## Nb$_{2}$VN$_{3}$ [Pmn2$_{1}$]
DFT-PBE results
calculated gap between filled and empty levels: 0.000 eV